DFT results

CdZnTe₂ (I4̄2d, No. 122) was studied in HSE06, where its computed Eg (direct) equals 1.81 eV.
Pb₃CdSe₄ (R3̄m, No. 166) (pair: Cd Pb) was studied in PET-MAD, in a cluster expansion on structures that the potential relaxed and DFT didn't (remark: not scaled to DFT), where its degree of antisite disorder at T = 1000 K from an ML-potential cluster expansion rescaled to DFT equals 75 % and its ordering energy ΔE_ord (CE of a machine-learned interatomic potential, with scaling to DFT) equals 6 meV per atom.
Within Boltzmann equation in r²SCAN, ZnAl₂GeN₄ (Pmn2₁, No. 31) (temperature: 300) is found to have a directionally averaged lattice contribution to the thermal conductivity at 300 K (DFT, r2SCAN) of 72.85 W/mK, a lattice thermal conductivity along the least conductive direction at 300 K (BTE, r2SCAN) of 65.64 W/mK, a ratio of maximum to minimum directional lattice thermal conductivity at 300 K from the Boltzmann transport equation with the r2SCAN functional of 1.17, a mean relative spectral width of the phonon modes at 300 K from Boltzmann transport theory at the r²SCAN level of 0.43 % and a Wigner coherence term as a fraction of the total lattice thermal conductivity at 300 K (r2SCAN, Boltzmann transport) of 0.21 %.
Rb₄P₂Se₉ (C2/c, No. 15) was studied in HSE06, where its computed band gap equals 2.4 eV.
The (101̄4) face of Ag₂TcCl₆ (R3̄, No. 148) was studied in r²SCAN+rVV10, where its surface energy σ equals 0.3 J/m².
Within r²SCAN+D4, Ge₂Te (Cmcm, No. 63) is found to have a cell volume per atom of 28 A^3/atom.
Within r²SCAN+rVV10, the (001) surface of CsAs2Te4 (P1) is found to have a surface energy σ of 0.2 J/m².
Sc₂CoAgSn₂ (P3m1, No. 156) was studied in r²SCAN+rVV10, where its highest magnetic moment on any atom equals 1.54 Bohr magnetons, its saturation magnetic polarisation Js equals 0.00 T, its absolute spin polarisation at the Fermi level equals 0.00 % and its energy of the lowest non-ferromagnetic order relative to the ferromagnetic state equals -69 meV per magnetic atom.
Sr₂CaAlO₄F (Fmmm, No. 69) was studied in DD-RSH-CAM with spin-orbit coupling, where its computed energy by which the lowest direct gap exceeds the band gap with the DD-RSH-CAM functional equals 0.43 eV.
TbCoB (P4/nmm) was studied in r²SCAN+DMFT at 600 K with a fixed double counting, paramagnetic, from the conductivity under 0.5 eV, where its ħω_p (DMFT, σ(ω) integrated from 0 to 0.5 eV) equals 3.95 eV.